DFT results

Crystal; Space group; Case; Functional; Peak thermoelectric power factor (PF) for electrons at 300 K with a constant relaxation time of 10 fs [μW/(cm K²)]; (S²σ)_max for hole doping (CRTA, τ = 10 fs, T = 300 K) [μW/(cm K²)]
tetragonal CuZnPS4; I-4, #82; temperature: 300, doping: 19; a relaxation time of 10 fs in r2SCAN; 13.8; 10.3
orthorhombic Hg3TeS2; Imm2, #44; temperature: 300, doping: 20; a relaxation time of 10 fs in r2SCAN with spin-orbit coupling; 1.6; 7.8
cubic Na2PtH6; Fm-3m, #225; temperature: 300, doping: 20; a relaxation time of 10 fs in r2SCAN with spin-orbit coupling; 8.3; 31.8
RbAcO2; R-3m; temperature: 300, doping: 20; a relaxation time of 10 fs in r2SCAN with spin-orbit coupling; 2.6; 16.5
rhombohedral LaAlH6; R-3m, #166; temperature: 300, doping: 19; a relaxation time of 10 fs in r2SCAN with spin-orbit coupling; 19.6; 16.6
monoclinic PtI2; P2_1/c, #14; temperature: 300, doping: 18; a relaxation time of 10 fs in r2SCAN; 7.2; 12.1
vacancy-ordered double perovskite K2PdBr6; -; temperature: 300, doping: 20; a relaxation time of 10 fs in r2SCAN; 7.4; 29.9
rhombohedral Sb4Te2Se; R-3m, #166; temperature: 300, doping: 20; a relaxation time of 10 fs in r2SCAN with spin-orbit coupling; 30.0; 8.8